IrAsS (P213), on the lattice of IrSbS
functional: r²SCAN
static dielectric constant: 18.7